crystal  space group  theory  enthalpy of formation [eV/atom]  measured
GaFeRh2  No. 123  r²SCAN  -0.51  -
Ru5FeTa2B2  No. 127  r²SCAN  -0.49  -
Ca3B2N4  No. 71  r²SCAN  -1.27  Ca3B2N4 (phase not stated): formation enthalpy -1062.1 kJ/mol (298 K, oxide melt solution calorimetry)
VEuSiO5  No. 2  r2SCAN+U  -3.11  -
CaCo4B  P6/mmm  r²SCAN  -0.04  -
Zn3AgSr  No. 63  r²SCAN  -0.22  -
C5H10N2O7P2  No. 2  r2SCAN+rVV10  -0.85  -
Al8W3  No. 12  r²SCAN  -0.20  -
CuIr2Mg8  No. 12  r²SCAN  -0.22  -
ReAmRa2O6  No. 225  r²SCAN  -2.68  -
Ga3Pt4ScLa2  No. 115  r²SCAN  -1.11  -
K3NpSb2Te6  C2/m  r2SCAN+rVV10  -0.88  -
Y3Ni2Cu4  C2/m  r²SCAN  -0.26  -
NiYAs2  No. 129  r²SCAN  -0.96  -
AlNb4Ti4  No. 69  r²SCAN  -0.05  -
Ca12Bi4PN3  Im-3m  r2SCAN+rVV10  -1.22  -
NiSi2  No. 64  r²SCAN  -0.28  NiSi2 (Fm-3m): formation enthalpy -87 kJ/mol, or -0.3 eV/atom
BiNaK2Cl6  No. 14  r2SCAN+rVV10  -1.88  -
IrK2Br2Cl4  No. 139  r2SCAN+rVV10  -1.34  -
AuMgLaSi2  No. 119  r²SCAN  -0.66  -
Ga2TeSeS  No. 9  r2SCAN+rVV10  -0.59  -
C4H4Br2N2  No. 2  r2SCAN+rVV10  0.02  -
Al4ZnAg3Y2  No. 115  r²SCAN  -0.36  -
PuCeO4  No. 166  r²SCAN  -3.65  -
GaMnSc2C  No. 123  r²SCAN  -0.63  -
Ir2RuSc3Ge3  No. 38  r²SCAN  -0.97  -
Ce3GeO8  No. 121  r²SCAN  -3.19  -
FeV3As4  No. 6  r²SCAN  -0.48  -
FeMnF4  No. 30  r2SCAN+U  -2.73  -
YAm2O6  Immm  r²SCAN  -3.16  -
Ca2Zr2BiSb  P4mm  r2SCAN+rVV10  -0.83  -
Fe2RaS4  No. 87  r²SCAN  -1.16  -